DFT results

α-MoB2 (P6/mmm), (11-20) surface, 4.5 Å film
functional: optB86b-vdW
electron work function: 5.38 eV

(10-10)-oriented D019 Fe3Ga surface, film thickness 13.2 Å
functional: DFT-r2SCAN
electron work function: 4.67 eV

(0 0 1)-oriented tetragonal CoCu8 surface (No. 139), film thickness 3.6 Å
functional: r2SCAN+rVV10
remark: doubtful: the k-mesh, or the interpolation on it, may be too coarse
electron work function: 4.66 eV

(0001)-oriented hexagonal Bi3Se3O surface (No. 176), film thickness 12.1 Å
functional: DFT-r2SCAN
electron work function: 3.86 eV

(1 0 0)-oriented orthorhombic Zr2AlSi2 surface (No. 71), film thickness 7.7 Å
functional: r2SCAN+SOC
electron work function: 4.21 eV

V3Se4 (P63/m), (0001) surface, 6.6 Å film
functional: vdW-DF3-opt1
electron work function: 4.91 eV

(0 0 1)-oriented tetragonal Pt2Ag3 surface (No. 139), film thickness 10.3 Å
functional: DFT-HSE06
electron work function: 4.27 eV

(1 0 0)-oriented triclinic BaCu8P4 surface (No. 2), film thickness 15.1 Å
functional: DFT-r2SCAN
electron work function: 4.65 eV

(1 1 0)-oriented tetragonal WRu2Al surface (No. 123), film thickness 8.4 Å
functional: DFT-r2SCAN
electron work function: 4.88 eV

Ti3TaNb, (110) thin film, around 10 Å in thickness, indices relative to the ordered structure's axes
functional: optB86b-vdW
electron work function: 3.81 eV

(1 0 0)-oriented monoclinic Ru4NiSi5 surface (No. 12), film thickness 5.9 Å
functional: HISS
electron work function: 4.81 eV

monoclinic VSn3SSe7 (No. 6), isolated sheet, 2-layer stack
functional: rVV10
electron work function: 5.68 eV